First-principles data

LDA on r²SCAN+rVV10 geometries run on m-ZrO2 (-111) slab in vacuum (P21/c, 6 cation layers), with 2 H2O taken up on each face, doped with 1 Al for Zr and 1 interstitial H per 44 Å² cell, dopants in the middle layers (remark: not checked against measurements; sensitive to the arrangement of H) finished: magnitude of the doping-induced change in the vacuum-level step = 0.24 eV